At the hybrid DFT (HSE06) level, Al4Zn3O9 [P-1] shows a formation enthalpy of -2.5 eV/atom. At the optB86b-vdW level, BiGeTe3 [R-3] shows a formation enthalpy of -0.1 eV/atom. According to DFT (r2SCAN), PbZrRu2 [Fm-3m] has a formation enthalpy of -0.3 eV/atom. At the DFT (r2SCAN) level, SnB6 [P-3m1] shows a formation enthalpy of 0.1 eV/atom. At the DFT (r2SCAN) level, NiYP2 [I-4m2] shows a formation enthalpy of -1.1 eV/atom. According to hybrid DFT (HSE06), ZnSrO2 [I-42d] has a formation enthalpy of -2.1 eV/atom. According to r2SCAN+rVV10, Sc6GeTe5 [C2/m] has a formation enthalpy of -1.3 eV/atom. At the DFT (r2SCAN) level, Ba4As2Se [Cc] shows a formation enthalpy of -1.7 eV/atom. According to DFT (r2SCAN), Ti5Si2Te2 [Cmce] has a formation enthalpy of -0.8 eV/atom. According to hybrid DFT (HSE06), In2HgCu2S5 [Cm] has a formation enthalpy of -0.6 eV/atom. At the DFT-PBEsol level, Pt7OsRu8VSc15 [R3m] shows a formation enthalpy of -0.8 eV/atom. At the r2SCAN+U+rVV10 level, MnC2H3PO6·2H2O [P2_1/c] shows a formation enthalpy of -1.3 eV/atom. According to DFT (r2SCAN), NiBe16Si16As32 [P2] has a formation enthalpy of -0.3 eV/atom. At the r2SCAN+D4 level, Ta5SeS [I4mm] shows a formation enthalpy of -0.5 eV/atom. At the r2SCAN+rVV10 level, AlSc2SbS6 [R-3] shows a formation enthalpy of -1.4 eV/atom. According to r2SCAN+rVV10, GeMoO5 [P4/n] has a formation enthalpy of -1.9 eV/atom. According to hybrid DFT (HSE06), PbGa8Ti7O28 [P1] has a formation enthalpy of -2.4 eV/atom. At the r2SCAN+rVV10 level, AcOI [P4/nmm] shows a formation enthalpy of -3.1 eV/atom. According to r2SCAN+rVV10, CdAs2O6 [P-31m] has a formation enthalpy of -1.5 eV/atom. At the DFT (r2SCAN) level, V3NiO6 [R-3] shows a formation enthalpy of -2.4 eV/atom. At the DFT (r2SCAN) level, Bi9Au9Ba8 [P6_3mc] shows a formation enthalpy of -0.8 eV/atom. At the DFT (r2SCAN) level, TlP [F-43m] shows a formation enthalpy of 0.1 eV/atom. At the DFT (r2SCAN) level, Al2GaInN4 [I-42m] shows a formation enthalpy of -0.9 eV/atom. At the DFT (r2SCAN) level, ZnCa4O5 [R-3m] shows a formation enthalpy of -2.8 eV/atom. According to DFT (LDA), NbZr3Hf2Sc2N8 [Cmmm] has a formation enthalpy of -2.1 eV/atom. At the DFT (r2SCAN) level, MgHf6N3S6 [Cmc21] (no spin) shows a formation enthalpy of -1.8 eV/atom. At the DFT (r2SCAN) level, Ba3CuScZrO7 [P4/nmm] shows a formation enthalpy of -3.1 eV/atom. According to DFT (r2SCAN), Ru2ScB2 [Fddd] has a formation enthalpy of -0.5 eV/atom. According to r2SCAN+U, WCu16Y7O32 [P1] has a formation enthalpy of -1.9 eV/atom. According to HSEsol, Cu3SiTe4 [I-42m] has a formation enthalpy of -0.2 eV/atom. At the DFT (r2SCAN) level, Al3InAu2 [R-3m] shows a formation enthalpy of -0.4 eV/atom. At the r2SCANh level, GaInF4 [Pnma] shows a formation enthalpy of -2.6 eV/atom.